C11H17N5S2 in P-1
functional: r²SCAN+rVV10
energy above hull: 237 meV/atom
cohesive energy: 4.44 eV/atom
density: 1.42 g/cm³

cubic antiperovskite Sr3AsN
functional: r²SCAN+rVV10
electrons per atom (filled shells, As 4s): 1.8
band centre from the valence band top (filled shells, As 4s): -9.75 eV
electrons per atom (filled shells, As 4p): 4.9
band centre from the valence band top (filled shells, As 4p): -1.73 eV
electrons per atom (filled shells, N 2p): 4.9
band centre from the valence band top (filled shells, N 2p): -1.28 eV

SrPtZnSi2 in I-4m2
functional: r2SCAN
electrons per atom (filled shells, Pt 5d): 9.1
band centre from the Fermi level (filled shells, Pt 5d): -3.74 eV
electrons per atom (filled shells, Zn 3d): 9.9
band centre from the Fermi level (filled shells, Zn 3d): -7.71 eV
electrons per atom (filled shells, Si 3p): 3.4
band centre from the Fermi level (filled shells, Si 3p): -3.31 eV

Ag14Mg2Te9 in P-1
functional: r²SCAN+rVV10
field gradient Vzz (Mg): -0.29 ×10²¹ V/m²
field gradient's asymmetry (Mg): 0.77
quadrupole coupling size (Mg): 1.40 MHz
highest NQR line (Mg): 0.385 MHz